{"compound": "Mo1 Pt1 Ru1 Ta1", "space_group": "Pmmm, orthorhombic", "method": "HSE12s+SOC", "density of states within about 0.2 eV of the Fermi energy [states/eV per atom]": 0.586, "mean Fermi speed [10⁵ m/s]": 6.385}
{"compound": "C1 Ti1 Zr1", "space_group": "P3m1, trigonal", "method": "GAM", "basal-plane ρλ [10⁻¹⁶ Ω m²]": 13.82, "c-axis resistivity scaling figure of merit (ρ_0λ) [10⁻¹⁶ Ω m²]": 37.54}
{"compound": "Mg1 O6 Te1 Zr1", "space_group": "P312, trigonal", "system": "+1% biaxial strain in the (11-20) plane", "method": "r2SCAN", "volume [Å³/atom]": 12.2}
{"compound": "Fe3 Mn1 Ta2", "space_group": "R-3m, rhombohedral", "method": "MACE-MPA-0 (machine-learned potential)", "compression modulus [GPa]": 205}
{"compound": "In2AsSb", "space_group": "P4/nmm", "method": "PBEsol", "compression modulus [GPa]": 43}
{"compound": "ordered LaHf0.5Zr0.5Ge", "space_group": "C2/m, monoclinic", "method": "HSE06", "density of states within about 0.4 eV of the Fermi energy [states/eV per atom]": 1.003, "alloy formation enthalpy from the I4/mmm parent compounds LaZrGe and LaHfGe [meV per atom]": -0.706}
{"compound": "Co1 Ga1 Ir1 Sc1", "space_group": "F-43m, cubic", "method": "r2SCAN", "E_f [eV atom⁻¹]": -0.63}
{"compound": "Ta5Pt", "space_group": "C2/m", "method": "PBEsol", "lowest optical phonon frequency at Γ (imaginary shown as negative) [1/cm]": 103.2}
{"compound": "Ni1 Rb1 Se2", "space_group": "I-4m2, tetragonal", "method": "OFR2", "volume [Å³/atom]": 24.6}
{"compound": "H6 La1 Na1 Os1", "space_group": "F-43m, cubic", "method": "r2SCAN", "lowest optical phonon frequency at Γ (imaginary shown as negative) [1/cm]": 134.2, "average high-frequency dielectric constant": 4.879, "static refractive index n(0) averaged over directions": 2.209, "double refraction (n_e − n_o)": 0.000}
{"compound": "ordered Ca2Sb0.5As0.5", "space_group": "P4/mmm, tetragonal", "method": "PET-OMat-S (machine-learned potential)", "Hill-averaged shear modulus G_H [GPa]": 22.83, "Hill Young's modulus E_H [GPa]": 56.57, "C11 [GPa]": 63.96, "C12 [GPa]": 30.03, "C13 [GPa]": 14.75, "C33 [GPa]": 78.21}
{"compound": "Al4AsSb3", "space_group": "P3m1", "method": "LDA", "transverse sound velocity v_t of the polycrystalline aggregate [km/s]": 2.791, "Debye temperature derived from elastic moduli [K]": 308.8}
{"compound": "Na2 S4 Sn1 Zr1", "space_group": "P2/m, monoclinic", "method": "r2SCAN", "density [g cm⁻³]": 3.628, "average nearest-neighbour interatomic distance [Å]": 2.693, "a [Å]": 6.869, "b lattice parameter [Å]": 3.867, "c-axis length [Å]": 6.979, "lattice angle β of the conventional cell [°]": 108.5}
{"compound": "ScZrGe2As2", "space_group": "P4mm", "method": "HSE06", "E_f [eV atom⁻¹]": -0.73}
{"compound": "ordered Sc0.25Ga0.25Al0.5N", "space_group": "Cm, monoclinic", "method": "TASK", "average electron effective mass [mₑ]": 0.32}
{"compound": "In1 Pd1 Sr1 Zn2", "space_group": "Imm2, orthorhombic", "method": "PBEsol", "volume [Å³/atom]": 21.2}
{"compound": "Ag3 Nb1 S2 Se1 Te1", "space_group": "Cm, monoclinic", "system": "+2% biaxial strain in the (001) plane", "method": "vdW-DF3-opt1", "E_strain [meV per atom]": 4.218, "average in-plane stress (σ_xx + σ_yy)/2 (tensile > 0) [GPa]": 1.220}
{"compound": "F4 Mg1 Tl2", "space_group": "I4/mmm, tetragonal", "method": "PBEsol", "C44 [GPa]": -0.79}
{"compound": "C4 Mo3 Ti1", "space_group": "Cmmm, orthorhombic", "system": "on the lattice of Nb3TiC4", "method": "optB86b-vdW", "density of states within about 0.2 eV of the Fermi energy [states/eV per atom]": 0.580}
{"compound": "Li3 O4 U1", "space_group": "I4/mmm, tetragonal", "system": "+3% uniaxial strain along [100], other dimensions held", "method": "PBEsol", "magnetization M [μ_B/atom]": 0.12}
{"compound": "zircon ScVO4", "method": "PBEsol", "Hill-averaged shear modulus G_H [GPa]": 47.11, "Hill Young's modulus E_H [GPa]": 128.8, "energy relative to the I41/a phase [meV per atom]": -22.64, "Poisson's ratio (Voigt–Reuss–Hill average)": 0.367, "v_L (polycrystal) [km/s]": 7.678}
{"compound": "ordered AgI0.75Cl0.25", "space_group": "Pm-3m, cubic", "method": "LDA", "remark": "doubtful: the cell and its end members may not have kept one structure", "alloy formation enthalpy from the Fm-3m parent compounds AgCl and AgI [meV per atom]": 22.61}
{"compound": "C3 Lu2 N6", "space_group": "C2/m, monoclinic", "method": "LDA", "E_f [eV atom⁻¹]": -0.96}
{"compound": "Ba2LaRuO6", "space_group": "R-3", "system": "-1.5% biaxial strain in the (0001) plane", "method": "SevenNet-0 (machine-learned potential)", "remark": "not the ground state", "E_strain [meV per atom]": 3.331, "average in-plane stress (σ_xx + σ_yy)/2 (tensile > 0) [GPa]": -2.114}
{"compound": "Lu3CuO6", "space_group": "P-1", "system": "+3% uniaxial strain along [100], other dimensions held", "method": "HSE06", "lowest optical phonon frequency at Γ (imaginary shown as negative) [1/cm]": 82.39}
{"compound": "B3 BeS", "system": "+2% uniaxial strain along [001], other dimensions held", "method": "HSE06", "theoretical energy band gap [eV]": 4.11, "expt.": "unstrained BeS (F-43m): band gap = 5.5 eV"}
{"compound": "S", "space_group": "Cmcm, orthorhombic", "system": "at 4 GPa", "method": "r²SCAN+D3(BJ)", "lowest optical phonon frequency at Γ (imaginary shown as negative) [1/cm]": 89.21}
{"compound": "LaZnSi", "space_group": "P-6m2", "system": "+3% biaxial strain in the (0001) plane", "method": "r2SCAN", "lowest optical phonon frequency at Γ (imaginary shown as negative) [1/cm]": 104.7}
{"compound": "Pb1 Zr3", "space_group": "P63/mmc, hexagonal", "method": "PET-OMAD-S (machine-learned potential)", "E_f [eV atom⁻¹]": -0.25}
{"compound": "Ga1 Hf1 Mg1 Zn1", "space_group": "Pmmm, orthorhombic", "system": "+1.5% biaxial strain in the (010) plane", "method": "mBEEF", "volume [Å³/atom]": 17.5}
{"compound": "Ag1 Pd2 Zn1", "space_group": "P4/mmm, tetragonal", "system": "on the lattice of Au2AgZn", "method": "r2SCAN", "density of states within about 0.2 eV of the Fermi energy [states/eV per atom]": 0.241, "intraband plasma frequency ω_p (isotropic average) [eV]": 6.333, "unscreened plasma energy in the basal plane [eV]": 6.271, "intraband plasma energy for polarisation parallel to the c axis [eV]": 6.455, "orientationally averaged ρλ figure of merit [10⁻¹⁶ Ω m²]": 12.66, "basal-plane ρλ [10⁻¹⁶ Ω m²]": 13.04}
{"compound": "ordered LuIn0.5Ga0.5N2", "space_group": "Amm2, orthorhombic", "method": "r²SCAN+D3(BJ)-ATM", "average electron effective mass [mₑ]": 0.23}